Calculated properties

Q: What does CCSD(T)//ωB97X-D3(BJ) give for the gas-phase dissociation InMe(NHtBu) → InMe + NHtBu (remark: not checked against measurements)?
A: The bond dissociation energy D_0 is 1.40 eV.

Task: estimate the r2SCAN with a full core hole result for an O atom (neighbours Ga at 1.90 Å (which has 4 O), Ga at 1.93 Å (5 O), Ga at 2.01 Å (5 O), Zn at 2.05 Å (4 O); 2.34 Å from the defect) at an O vacancy (charge 0; the missing O was bonded to 1 In, 1 Ga and 2 Zn; nearest metals Zn at 1.7 Å, In at 1.7 Å, Zn at 1.8 Å, Ga at 2.4 Å and Ga at 3.6 Å) in a-In–Ga–Zn–O with cation ratio In:Ga:Zn = 1:4:1 (remark: such values missed their lab check; a learned potential made the glass).
Answer: shift in the O K-edge absorption threshold with respect to the same atom without the defect -0.32 eV and O K-edge XAS centroid shift vs. the same atom in the defect-free structure -0.22 eV

Q: What does r2SCAN+rVV10 give for w-Al₀.₇₅Sc₀.₂₅N with 6.25% Si and 2.08% compensating vacancies on the cation sublattice ((0001)-oriented film at +2% epitaxial strain, biaxial, one Al₃₂Sc₁₂Si₃N₄₈ special quasirandom structure, uniform switching through the hexagonal layered (h-BN-type) phase)?
A: The mean anion–cation relative displacement is 0.966 Å and the average effective charge carried by an anion during switching is -3.08 e.

Q: What does binary-encounter-Bethe (BEB) theory on Hartree-Fock orbitals with an ωB97M-V threshold give for gaseous SiH3(hfac) (name: (hexafluoroacetylacetonato)silane) (remark: this method missed its lab check)?
A: The maximum total EI cross section is 18.2 Å².